Calculated properties

- ordered Hg₀.₅Zn₀.₅O in No. 166: r2SCAN+rVV10 calculated band gap 1.04 eV
- AlGeSbO6 in P42nm: DD-r2SCANH with spin-orbit coupling calculated band gap 5.38 eV